rev-vdW-DF2 run on adlayer of IrCp on Ir(211), supercell area of 1.82 nm² finished: surface work function at 4.4 adsorbates/nm² = 3.60 eV, Δq_Bader per adsorbate (mean, negative for electron gain) at 4.4 nm⁻² = 0.01 e
r2SCAN run on Mo in Im-3m, free-standing 0.67 nm thick (110) film, 3 atomic layers, with 7.1 Cl atoms/nm² adsorbed in an ordered layer on the top face (remark: this method missed its lab check on elements' work functions) finished: WF (avg. of top and bottom faces) = 4.63 eV
PBEsol on rescaled r2SCAN geometries run on CoSi2 (cobalt disilicide) in #225, freestanding 1.53 nm thick membrane with (111) surface orientation, made, 15 atomic planes, both surfaces ending in Si 0.77 Å above the adjacent Co plane as cut (remark: this method missed its lab check on elements' work functions) finished: work function Φ = 5.15 eV
rev-vdW-DF2 run on Mo/Si-terminated tetragonal MoSi2(110) surface with an adsorbed CH3C layer, supercell area of 1.25 nm² finished: surface work function at 6.4 adsorbates/nm² = 3.73 eV, Δq_Bader per adsorbate (mean, negative for electron gain) at 6.4 nm⁻² = -1.47 e, surface work function at 7.2 adsorbates/nm² = 3.58 eV, Δq_Bader per adsorbate (mean, negative for electron gain) at 7.2 nm⁻² = -1.45 e
rev-vdW-DF2 run on atomic phosphorus adsorbed as a layer on Ru(0001), supercell area of 1.02 nm² finished: surface work function at 1.0 adsorbates/nm² = 5.31 eV, Δq_Bader per adsorbate (mean, negative for electron gain) at 1.0 nm⁻² = -0.14 e, surface work function at 3.9 adsorbates/nm² = 5.40 eV, Δq_Bader per adsorbate (mean, negative for electron gain) at 3.9 nm⁻² = -0.15 e, surface work function at 5.9 adsorbates/nm² = 5.46 eV, Δq_Bader per adsorbate (mean, negative for electron gain) at 5.9 nm⁻² = -0.06 e
r2SCAN+rVV10 run on one Ag atom on free-standing graphene with a divacancy whose 4 rim atoms are replaced by N and O in turn, where it lands, in a periodic sheet of 70 atoms finished: work function on the adatom side of the sheet = 3.54 eV
rev-vdW-DF2 run on atomic fluorine adsorbed as a layer on Al-terminated Al3Ta(110), supercell area of 1.4 nm² (remark: the surface itself rearranges) finished: surface work function at 10.8 adsorbates/nm² = 4.76 eV, Δq_Bader per adsorbate (mean, negative for electron gain) at 10.8 nm⁻² = -0.94 e
PBEsol on rescaled r2SCAN geometries run on Rh (rhodium) in #225, freestanding 3.08 nm thick membrane with (111) surface orientation, made, thickness of 14 atomic planes (remark: this method missed its lab check on elements' work functions) finished: work function Φ = 5.29 eV
rev-vdW-DF2 run on acetylacetonate (acac) adlayer on Al/Ir-terminated IrAl(110), 1.79 nm² cell, acac: acetylacetonate finished: surface work function at 0.6 adsorbates/nm² = 4.63 eV, Δq_Bader per adsorbate (mean, negative for electron gain) at 0.6 nm⁻² = -1.27 e, surface work function at 1.1 adsorbates/nm² = 4.25 eV, Δq_Bader per adsorbate (mean, negative for electron gain) at 1.1 nm⁻² = -1.32 e, surface work function at 1.7 adsorbates/nm² = 4.35 eV, Δq_Bader per adsorbate (mean, negative for electron gain) at 1.7 nm⁻² = -1.68 e
r2SCAN+rVV10 run on clean W(110), full inhibitor layer of 1-hexyne (bound by BuCCH → C6H9* + ½ H2), in-plane cell area 1.48 nm², areal density of 5.4 molecules/nm² (remark: the full layer's count is a toss-up) finished: Φ = 3.54 eV
RPBE//r2SCAN+rVV10 run on NiAl(110) + 8.7 S/nm² (adsorbed on the bare surface), 0.92 nm² supercell (remark: a rebuilt layer, which a real surface needn't reach; r2SCAN+rVV10 missed its lab check on level shifts) finished: Φ = 5.31 eV, work function shift with respect to the unmodified surface = 0.69 eV
rev-vdW-DF2//r2SCAN+rVV10 run on RuAl(110) + 4.0 I/nm² (adsorbed on the bare surface), 1.00 nm² supercell (remark: r2SCAN+rVV10 missed its lab check on level shifts; r2SCAN+rVV10's magnetism here may be an artefact) finished: Φ = 4.68 eV, work function shift with respect to the unmodified surface = -0.24 eV
rev-vdW-DF2 run on CO on TiN(100) with mixed N/Ti termination, supercell area of 1.07 nm² (remark: a forced packing, past saturation) finished: surface work function at 12.1 adsorbates/nm² = 5.07 eV, Δq_Bader per adsorbate (mean, negative for electron gain) at 12.1 nm⁻² = -0.22 e, surface work function at 13.0 adsorbates/nm² = 5.29 eV, Δq_Bader per adsorbate (mean, negative for electron gain) at 13.0 nm⁻² = -0.16 e
RPBE on rescaled r2SCAN geometries run on CuAl2 in I4/mcm, free-standing 1.13 nm thick (110) film, 11 atomic layers, both faces Al-terminated and cut 0.77 Å above the next Cu layer (remark: this method missed its lab check on elements' work functions) finished: work function Φ = 4.14 eV
rev-vdW-DF2 run on atomic nitrogen adsorbed as a layer on Co(0001), supercell area of 0.85 nm² finished: surface work function at 14.1 adsorbates/nm² = 6.66 eV, Δq_Bader per adsorbate (mean, negative for electron gain) at 14.1 nm⁻² = -0.66 e, surface work function at 15.3 adsorbates/nm² = 6.82 eV, Δq_Bader per adsorbate (mean, negative for electron gain) at 15.3 nm⁻² = -0.63 e, surface work function at 16.5 adsorbates/nm² = 6.98 eV, Δq_Bader per adsorbate (mean, negative for electron gain) at 16.5 nm⁻² = -0.61 e
r2SCAN run on Cu (copper) in #225, freestanding 0.72 nm thick membrane with (100) surface orientation, made, slab of 4 atomic layers, ordered N adlayer (7.8 atoms/nm²) on the top surface (remark: this method missed its lab check on elements' work functions; the adsorbed layer is unstable against desorbing as molecules) finished: WF (avg. of top and bottom faces) = 4.57 eV
rev-vdW-DF2 run on an adlayer of CH3C on Si-terminated Mo5Si3(110), 1.01 nm² cell (remark: at best metastable in rev-vdW-DF2; a forced packing, past saturation) finished: surface work function at 10.9 adsorbates/nm² = 3.57 eV, Δq_Bader per adsorbate (mean, negative for electron gain) at 10.9 nm⁻² = -1.39 e, surface work function at 11.9 adsorbates/nm² = 3.50 eV, Δq_Bader per adsorbate (mean, negative for electron gain) at 11.9 nm⁻² = -1.38 e
r2SCAN+rVV10 run on clean (001) surface of C54-type TiSi2, inhibitor layer of (dimethylamino)trimethylsilane (bound by SiMe3(NMe2) → SiC3H9* + C2H6N*), in-plane cell area 1.57 nm², areal density of 0.6 molecules/nm² (remark: the slab has a lower form) finished: Φ = 3.25 eV
rev-vdW-DF2//r2SCAN+rVV10 run on initially bare Al(111), after adsorbing 4.8 Br per nm², 0.83 nm² cell (remark: a rebuilt layer, which a real surface needn't reach; r2SCAN+rVV10 missed its lab check on level shifts) finished: Φ = 5.15 eV, work function shift with respect to the unmodified surface = 0.91 eV
r2SCAN+rVV10 run on Pb lattice-matched in-plane to an Zr(0001) substrate, overlayer coverage Θ = 1 monolayer (remark: the slab's magnetism may be an artefact) finished: Φ = 4.52 eV, shortest interfacial bond length to substrate Zr = 3.31 Å, top-layer spin magnetic moment per atom (Hirshfeld, absolute value) = 0.00 μB
r2SCAN+rVV10 run on Rh lattice-matched in-plane to an Ti(0001) substrate, overlayer coverage Θ = 1 monolayer (remark: the slab's magnetism may be an artefact) finished: Φ = 4.47 eV, shortest interfacial bond length to substrate Ti = 2.49 Å, top-layer spin magnetic moment per atom (Hirshfeld, absolute value) = 0.00 μB, surface-layer d-band centre with respect to the Fermi level = -1.71 eV
r2SCAN+rVV10 run on Mo lattice-matched in-plane to an Pd(111) substrate, 3 monolayers (remark: the slab's magnetism may be an artefact) finished: Φ = 5.12 eV, shortest interfacial bond length to substrate Pd = 2.69 Å, net atomic charge from Bader analysis, per first-layer atom = 0.28 e, top-layer spin magnetic moment per atom (Hirshfeld, absolute value) = 0.00 μB, surface-layer d-band centre with respect to the Fermi level = 0.00 eV
RPBE on rescaled r2SCAN geometries run on Al3Sc in Pm-3m, free-standing 0.78 nm diameter [110] nanowire, 16 atoms per repeat, as Al12Sc4 (remark: this method missed its lab check on elements' work functions) finished: work function Φ = 3.68 eV
r2SCAN+rVV10 run on pseudomorphic Co on Cu(111), 3 monolayers finished: Φ = 5.11 eV, shortest interfacial bond length to substrate Cu = 2.53 Å, net atomic charge from Bader analysis, per first-layer atom = 0.04 e, top-layer spin magnetic moment per atom (Hirshfeld, absolute value) = 1.86 μB, surface-layer d-band centre with respect to the Fermi level = -1.76 eV
r2SCAN run on Au (gold) in #225, isolated [100] nanowire with a diameter of 0.87 nm, made, 14 atoms per unit cell (remark: this method missed its lab check on elements' work functions; partly reconstructed from the ideal cut) finished: work function Φ = 5.28 eV
r2SCAN+rVV10 run on Os lattice-matched in-plane to an Rh(111) substrate, 3 monolayers (remark: the slab's magnetism may be an artefact) finished: Φ = 5.47 eV, shortest interfacial bond length to substrate Rh = 2.69 Å, net atomic charge from Bader analysis, per first-layer atom = 0.02 e, top-layer spin magnetic moment per atom (Hirshfeld, absolute value) = 0.00 μB, surface-layer d-band centre with respect to the Fermi level = -1.79 eV
rev-vdW-DF2 run on O adatom overlayer on Si-terminated WSi2(112) (tetragonal phase), supercell area of 1.24 nm² (remark: the surface itself rearranges; lies above a mixture of thinner and denser layers in rev-vdW-DF2) finished: surface work function at 7.2 adsorbates/nm² = 5.04 eV, Δq_Bader per adsorbate (mean, negative for electron gain) at 7.2 nm⁻² = -1.60 e, surface work function at 9.6 adsorbates/nm² = 5.57 eV, Δq_Bader per adsorbate (mean, negative for electron gain) at 9.6 nm⁻² = -1.58 e
r2SCAN+rVV10 run on Ir lattice-matched in-plane to an Cu(111) substrate, overlayer coverage Θ = 1 monolayer finished: Φ = 5.84 eV, shortest interfacial bond length to substrate Cu = 2.64 Å, net atomic charge from Bader analysis, per first-layer atom = -0.17 e, top-layer spin magnetic moment per atom (Hirshfeld, absolute value) = 0.00 μB, surface-layer d-band centre with respect to the Fermi level = -2.49 eV
rev-vdW-DF2 run on Ni/Si-terminated NiSi(010) surface with an adsorbed CN layer (lattice constants b < a < c), supercell area of 1.16 nm² (remark: the surface itself rearranges; may be far too high, as forms that rebuild the surface were set aside) finished: surface work function at 13.9 adsorbates/nm² = 8.33 eV, Δq_Bader per adsorbate (mean, negative for electron gain) at 13.9 nm⁻² = -1.17 e
r2SCAN on rescaled PBEsol geometries run on Pt (platinum) in #225, isolated [100] nanowire with a diameter of 1.01 nm, made, 21 atoms per unit cell (remark: this method missed its lab check on elements' work functions) finished: work function Φ = 5.29 eV
r2SCAN+rVV10 run on Rh lattice-matched in-plane to an Ir(110) substrate, 3 monolayers finished: Φ = 4.56 eV, shortest interfacial bond length to substrate Ir = 2.65 Å, net atomic charge from Bader analysis, per first-layer atom = 0.07 e, top-layer spin magnetic moment per atom (Hirshfeld, absolute value) = 0.85 μB, surface-layer d-band centre with respect to the Fermi level = -1.86 eV
r2SCAN+rVV10 run on W lattice-matched in-plane to an Pt(100) substrate, overlayer coverage Θ = 1 monolayer finished: Φ = 5.29 eV, shortest interfacial bond length to substrate Pt = 2.70 Å, net atomic charge from Bader analysis, per first-layer atom = 0.50 e, top-layer spin magnetic moment per atom (Hirshfeld, absolute value) = 0.00 μB, surface-layer d-band centre with respect to the Fermi level = -0.17 eV